DFT results

r²SCAN molecular dynamics predicts that the recoil ejection of F from the surface of reconstructed a-SiO$_{2}$ surface with free OH groups, further modified with 0.7 HF per nm² (outermost F atom with 1 F-Si bond to the surface, 8.694 eV recoil along the outward surface normal, 1.45 nm² cell, 0 K, single trajectory) (remark: a learned potential made the glass) has a rise of the F (at 5.97 fs) of 0.53 Å, a rise of the F (at 13.03 fs) of 1.06 Å, a rise of the F (at 21.64 fs) of 1.58 Å, a rise of the F (at 30.64 fs) of 2.02 Å, a rise of the F (at 42.64 fs) of 2.54 Å and a rise of the F (at 54.64 fs) of 3.01 Å.